* amorphous In-Ga-Zn oxide (In:Ga:Zn = 2:3:1), O atom (of a hydroxyl; neighbours Ga at 1.84 Å (which has 4 O), In at 2.13 Å (6 O); H at 1.029 Å; 1.03 Å from the defect) at interstitial H (charge -1; as a hydroxyl; nearest metals Ga at 2.1 Å, Ga at 2.3 Å, In at 2.4 Å, Zn at 2.7 Å and Zn at 3.2 Å): HSE06 on r²SCAN geometries (remark: such values missed their lab check; a learned potential made the glass; the structure isn't a minimum in HSE06; metals trap two of the electrons, and in HSE06 such forms are almost never as stable as charge +1) nuclear quadrupole coupling constant C_Q of ¹⁷O 6.70 MHz, quadrupole asymmetry parameter η 0.30
* amorphous In-Ga oxide (In:Ga = 2:1), O atom (bonded to 1 In and 3 Ga; 2.68 Å from the defect) at an O vacancy holding two H (charge 0; as two H on metals; the missing O was bonded to 1 In and 2 Ga; nearest metals Ga at 2.0 Å, Ga at 2.1 Å, In at 2.4 Å, In at 2.9 Å and Ga at 3.6 Å): LAK on r²SCAN geometries (remark: such values missed their lab check; a learned potential made the glass) nuclear quadrupole coupling constant C_Q of ¹⁷O 2.10 MHz
* amorphous multicomponent oxide with In, Ga and Zn cations in a mole ratio of 3:1:1, O atom (bonded to 4 In; 2.70 Å from the defect) at interstitial H (charge +1; as a hydroxyl; nearest metals In at 2.4 Å, Zn at 2.6 Å, In at 2.6 Å, In at 2.9 Å and Ga at 3.0 Å): r2SCAN (remark: such values missed their lab check; a learned potential made the glass) nuclear quadrupole coupling constant C_Q of ¹⁷O -1.97 MHz, quadrupole asymmetry parameter η 0.87
* amorphous Ga-Zn oxide (Ga:Zn = 1:1), O atom (bonded to 2 Ga and 1 Zn; 3.21 Å from the defect) at an O vacancy holding one H (charge +1; as H on metal; the missing O was bonded to 2 Ga and 1 Zn; nearest metals Zn at 1.9 Å, Ga at 2.0 Å, Ga at 3.1 Å, Zn at 3.3 Å and Zn at 3.5 Å): r2SCAN (remark: such values missed their lab check; a learned potential made the glass) nuclear quadrupole coupling constant C_Q of ¹⁷O 5.70 MHz, quadrupole asymmetry parameter η 0.46
* amorphous Ga-Zn mixed oxide with a molar Ga-to-Zn ratio of 2:1, O atom (bonded to 2 Ga and 1 Zn; 3.57 Å from the defect) at interstitial H (charge -1; as a hydroxyl; nearest metals Ga at 2.4 Å, Zn at 2.7 Å, Ga at 2.8 Å, Ga at 3.0 Å and Ga at 3.0 Å): r2SCAN (remark: such values missed their lab check; a learned potential made the glass; metals trap two of the electrons) nuclear quadrupole coupling constant C_Q of ¹⁷O 4.55 MHz, quadrupole asymmetry parameter η 0.42
* amorphous multicomponent oxide with In, Ga and Zn cations in a mole ratio of 3:2:1, O atom (bonded to 2 In, 1 Ga and 1 Zn; 3.98 Å from the defect) at interstitial H (charge +1; as a hydroxyl; nearest metals Ga at 2.4 Å, In at 2.6 Å, Ga at 2.7 Å, Ga at 3.1 Å and Ga at 3.2 Å): HSE06 on r²SCAN geometries (remark: such values missed their lab check; a learned potential made the glass; includes a lasting rearrangement of the glass) nuclear quadrupole coupling constant C_Q of ¹⁷O 5.05 MHz
* amorphous Ga-Zn mixed oxide with a molar Ga-to-Zn ratio of 1:2, O atom (bonded to 1 Ga and 2 Zn; 3.85 Å from the defect) at an O vacancy (charge +2; the missing O was bonded to 3 Zn; nearest metals Zn at 2.1 Å, Zn at 2.7 Å, Zn at 2.7 Å, Ga at 3.2 Å and Zn at 3.3 Å): LAK on r²SCAN geometries (remark: such values missed their lab check; a learned potential made the glass; includes a lasting rearrangement of the glass) nuclear quadrupole coupling constant C_Q of ¹⁷O 3.29 MHz
* amorphous multicomponent oxide with In, Ga and Zn cations in a mole ratio of 2:1:3, O atom (bonded to 1 In and 3 Zn; 3.31 Å from the defect) at interstitial H (charge +1; as a hydroxyl; nearest metals Ga at 2.4 Å, In at 2.5 Å, Zn at 2.6 Å, Zn at 2.7 Å and In at 3.2 Å): r2SCAN (remark: such values missed their lab check; a learned potential made the glass; includes a lasting rearrangement of the glass) nuclear quadrupole coupling constant C_Q of ¹⁷O -1.95 MHz, quadrupole asymmetry parameter η 0.25
* amorphous In-Zn mixed oxide with a molar In-to-Zn ratio of 5:1, O atom (bonded to 4 In; 3.55 Å from the defect) at interstitial H (charge +1; as a hydroxyl; nearest metals In at 2.6 Å, In at 2.7 Å, In at 2.7 Å, In at 2.8 Å and In at 2.8 Å): HSE06 on r²SCAN geometries (remark: such values missed their lab check; a learned potential made the glass) nuclear quadrupole coupling constant C_Q of ¹⁷O 1.54 MHz
* amorphous Ga-Zn oxide (Ga:Zn = 5:1), O atom (bonded to 2 Ga and 1 Zn; 3.40 Å from the defect) at interstitial H (charge -1; as H on metal; nearest metals Ga at 1.6 Å, Ga at 2.6 Å, Ga at 2.7 Å, Ga at 2.8 Å and Zn at 2.9 Å): LAK on r²SCAN geometries (remark: such values missed their lab check; a learned potential made the glass; usually not the lowest form at this charge) nuclear quadrupole coupling constant C_Q of ¹⁷O 5.64 MHz
* amorphous In-Ga mixed oxide with a molar In-to-Ga ratio of 1:2, O atom (bonded to 1 In and 2 Ga; 3.88 Å from the defect) (the lower in coupling of 2 such) at an O vacancy holding two H (charge +2; as one H on metal and a hydroxyl; the missing O was bonded to 2 Ga; nearest metals Ga at 1.8 Å, Ga at 2.0 Å, Ga at 2.7 Å, In at 3.3 Å and In at 3.5 Å): HSE06 on r²SCAN geometries (remark: such values missed their lab check; a learned potential made the glass) nuclear quadrupole coupling constant C_Q of ¹⁷O 5.28 MHz
* amorphous In-Ga oxide (In:Ga = 1:5), O atom (bonded to 1 In and 2 Ga; 3.26 Å from the defect) at an O vacancy holding two H (charge +2; as one H on metal and a hydroxyl; the missing O was bonded to 1 In and 2 Ga; nearest metals Ga at 1.8 Å, Ga at 1.9 Å, In at 2.5 Å, Ga at 3.2 Å and Ga at 3.6 Å): HSE06 on r²SCAN geometries (remark: such values missed their lab check; a learned potential made the glass; the sign means little, as η is near 1) nuclear quadrupole coupling constant C_Q of ¹⁷O 4.26 MHz
* amorphous In-Zn mixed oxide with a molar In-to-Zn ratio of 2:1, O atom (bonded to 3 In and 1 Zn; 2.74 Å from the defect) at an O vacancy holding two H (charge 0; as two H on metals; the missing O was bonded to 3 In and 1 Zn; nearest metals In at 2.0 Å, In at 2.1 Å, In at 2.4 Å, Zn at 2.7 Å and In at 3.3 Å): HSE06 on r²SCAN geometries (remark: such values missed their lab check; a learned potential made the glass) nuclear quadrupole coupling constant C_Q of ¹⁷O 2.16 MHz
* amorphous In-Ga-Zn oxide (In:Ga:Zn = 5:1:6), O atom (bonded to 1 In, 1 Ga and 2 Zn; 2.72 Å from the defect) at interstitial H (charge -1; as H on metal; nearest metals Zn at 1.7 Å, In at 1.9 Å, Zn at 2.2 Å, Zn at 3.3 Å and Zn at 3.3 Å): HSE06 on r²SCAN geometries (remark: such values missed their lab check; a learned potential made the glass; usually not the lowest form at this charge) nuclear quadrupole coupling constant C_Q of ¹⁷O 3.50 MHz
* amorphous In-Ga oxide (In:Ga = 3:1), O atom (bonded to 3 In and 1 Ga; 3.97 Å from the defect) at interstitial H (charge +1; as a hydroxyl; nearest metals Ga at 2.5 Å, In at 2.5 Å, In at 2.6 Å, In at 2.6 Å and In at 3.1 Å): HSE06 on r²SCAN geometries (remark: such values missed their lab check; a learned potential made the glass) nuclear quadrupole coupling constant C_Q of ¹⁷O 1.93 MHz
* low-density amorphous InGaZnO4 (5.24 g/cm³), O atom (bonded to 3 In and 1 Zn; 2.78 Å from the defect) at interstitial H (charge +1; as a hydroxyl; nearest metals Ga at 2.4 Å, Ga at 2.6 Å, In at 2.8 Å, In at 3.1 Å and Zn at 3.3 Å): HSE06 on r²SCAN geometries (remark: such values missed their lab check; a learned potential made the glass; includes a lasting rearrangement of the glass; the sign means little, as η is near 1) nuclear quadrupole coupling constant C_Q of ¹⁷O 2.97 MHz